First-principles data

We ran MS2 on cubic ZrC and found that its density of states within about 0.2 eV of the Fermi level is 0.141 states/eV per atom.
We ran LDA on cubic Laves phase SrRh₂ and found that its density of states within about 0.2 eV of the Fermi level is 1.113 states/eV per atom.
When YRh₂Ge₂ [#139] is calculated with r2SCAN+rVV10, the density of states within about 0.2 eV of the Fermi level is 0.440 states/eV per atom.
We ran PBE on A15 V₃Sb (remark: doubtful) and found that its density of states within about 0.2 eV of the Fermi level is 0.603 states/eV per atom.
We ran RPBE on AgCd [Pm-3m] and found that its density of states within about 0.2 eV of the Fermi level is 0.273 states/eV per atom, its mean Fermi velocity is 14.26 10⁵ m/s, its Drude plasma energy (mean over directions) is 8.820 eV and its resistivity times mean free path, ρλ (mean over directions) is 9.467 10⁻¹⁶ Ω m².
When L21 HfNi₂Ga is calculated with r2SCAN, the density of states within about 0.2 eV of the Fermi level is 0.667 states/eV per atom and the mean Fermi velocity is 3.729 10⁵ m/s.
We ran PBE on TaN [P63/mmc] and found that its density of states within about 0.2 eV of the Fermi level is 0.263 states/eV per atom, its energy relative to the WC type structure is 213.3 meV/atom, its Drude plasma energy (mean over directions) is 4.856 eV, its Drude plasma energy (in the basal plane) is 5.011 eV, its Drude plasma energy (along c) is 4.529 eV and its resistivity times mean free path, ρλ (mean over directions) is 15.46 10⁻¹⁶ Ω m².
When L12 TiRh₃ is calculated with LDA, the density of states within about 0.2 eV of the Fermi level is 0.899 states/eV per atom and the mean Fermi velocity is 4.159 10⁵ m/s.
When B2 YZn [#221] is calculated with LDA, the density of states within about 0.2 eV of the Fermi level is 1.170 states/eV per atom and the mean Fermi velocity is 2.863 10⁵ m/s.
When IrCuAl₂ [#123] is calculated with r2SCAN, the density of states within about 0.2 eV of the Fermi level is 0.255 states/eV per atom, the shear modulus (Hill average) is 90.38 GPa, the Young's modulus (Hill average) is 233.0 GPa, the elastic constant C11 is 284.2 GPa, the elastic constant C12 is 132.6 GPa and the elastic constant C13 is 150.3 GPa.
When TiN is calculated with RPBE, the density of states within about 0.2 eV of the Fermi level is 0.444 states/eV per atom, the mean Fermi velocity is 6.750 10⁵ m/s, the Drude plasma energy (mean over directions) is 7.488 eV and the resistivity times mean free path, ρλ (mean over directions) is 6.143 10⁻¹⁶ Ω m². When it is measured, the plasma energy is 7 eV.
When Al₂BSb₃ [#156] is calculated with SCAN, the density of states within about 0.2 eV of the Fermi level is 0.035 states/eV per atom.
We ran r2SCAN on β-LiAl [#227] and found that its density of states within about 0.2 eV of the Fermi level is 0.138 states/eV per atom, its shear modulus (Hill average) is 40.73 GPa, its Young's modulus (Hill average) is 96.24 GPa, its elastic constant C11 is 79.49 GPa, its elastic constant C12 is 35.77 GPa and its elastic constant C44 is 61.72 GPa.
We ran r2SCAN on VMoC [#156] and found that its density of states within about 0.2 eV of the Fermi level is 0.471 states/eV per atom, its mean Fermi velocity is 4.852 10⁵ m/s, its shear modulus (Hill average) is 152.4 GPa, its Young's modulus (Hill average) is 382.4 GPa, its elastic constant C11 is 511.6 GPa and its elastic constant C12 is 120.4 GPa.
When hexagonal close-packed Y is calculated with r2SCAN (remark: doubtful), the density of states within about 0.2 eV of the Fermi level is 1.863 states/eV per atom.
When TaTiWC3 [I4mm] is calculated with r2SCAN, the density of states within about 0.2 eV of the Fermi level is 0.295 states/eV per atom.